Simulation summary

trigonal ordered Sn<sub>0.25</sub>Ge<sub>0.625</sub>Si<sub>0.125</sub> (P3m1, trigonal)
functional: GGA-PBE
formation energy per atom: 0.07 eV per atom